DFT results

compound  system  theory  remark  average effective coordination number of Al  mean Al bond distance [Å]  mean Al Bader charge [e]  shortest Al–Al distance [Å]  minimum Al–oxygen vacancy separation [Å]  mean bond-vector change far from the dopant atoms [Å]
freestanding HfO2 membrane with (-111) faces and 6 cation layers, derived from the monoclinic P21/c polymorph  2 substitutional Al (Hf site, second cation layer) and 1 V_O per 44 Å² supercell, clean slab  r2SCAN+rVV10  not checked against measurements  5.5  1.895  2.52  3.15  2.37  0.08